First-principles data

Crystal	Case	Functional	Remark	Vibrational frequency of He in the fixed host (lowest of three modes) [cm⁻¹]	Vibrational frequency of He in the fixed host (middle of three modes) [cm⁻¹]	Vibrational frequency of He in the fixed host (highest of three modes) [cm⁻¹]
an extra He atom in amorphous Ta2N	in one cell, at the highest saddle of the easiest endless path, with nearby atoms Ta 1.90, Ta 2.00, Ta 2.30 Å away	DFT (r2SCAN)	a learned potential made the glass; no mode is imaginary here, as the unstable one also moves the host	183	598	808